With r2SCAN+rVV10, we obtain for Sn3Se2Cl2 (C2/m) an electron mass within layers of 0.24 m_e, an electron density of states mass of 0.25 m_e, an effective density of conduction states at 300 K of 3.1e+18 per cm³, a distance to the next conduction band of 1.21 eV, a hole mass of 0.29 m_e and a hole mass within layers of 0.21 m_e.
With r2SCAN+U, we obtain for NpRb2Cs3F9 (P-3m1) an electrons per atom (filled shells, Np 5f) of 3.7, a band centre from the valence band top (filled shells, Np 5f) of -0.81 eV, an electrons per atom (filled shells, F 2p) of 5.7 and a band centre from the valence band top (filled shells, F 2p) of -2.83 eV.
Calculations on GaScLa2 (P2_1/m) with DFT-r2SCAN yield a mean Bader charge (La) of 0.59 e, a mean Bader charge (Sc) of 0.76 e and a mean Bader charge (Ga) of -1.94 e.
Calculations on GaDyTl2I6 (R3) with r2SCAN+rVV10 (remark: 4f levels left out) yield an energy above hull of 68 meV/atom, a density of 5.50 g/cm³ and a formation energy with spin-orbit coupling of -0.916 eV/atom.
With DFT-r2SCAN, we obtain for Fe4MgP12 (Im-3) a field gradient Vzz (Mg) of -0.03 ×10²¹ V/m², a field gradient Vzz (Fe) of 6.66 ×10²¹ V/m², a field gradient's asymmetry (Fe) of 0.19, a field gradient Vzz (P) of -5.76 ×10²¹ V/m² and a field gradient's asymmetry (P) of 0.70.
With DFT-HSE06, we obtain for cubic tripotassium bismuthide a calculated band gap of 0.8 eV.
Calculations on C14H21NO (P21) with r2SCAN+rVV10 yield a distance to the next valence band of 0.00 eV.
Calculations on Ga4Ni2CoLa (R-3m) with DFT-r2SCAN yield a states at the Fermi level of 0.48 per eV per atom.